| formula | symmetry | case | theory | remark | result |
|---|---|---|---|---|---|
| ordered Hf$_{0.5}$Ti$_{0.5}$W$_{7}$ | Cmmm | neutral point defect $\mathrm{V_{W}}$ (site 2 of 6), 32-atom supercell, referenced to the pure elements | r2SCAN+SOC | doubtful: it includes the strain energy of another functional's geometry | formation enthalpy 4.33 eV |
| Sn$_{2}$PtS$_{6}$ | C2/m | atomically thin sheet, 1L | HSE06+D3 | - | cleavage energy 0.24 J/m2 |
| SrCa$_{3}$AgPd$_{3}$ | Pmm2 | - | r2SCAN | - | avg. distance from Ag to its 14 NNs 3.352 angstrom |
| Sc$_{4}$Pb$_{3}$Ge$_{5}$ | Cm | - | PET-MAD-S 1.6 (machine-learned potential) | - | formation energy -0.38 eV/atom |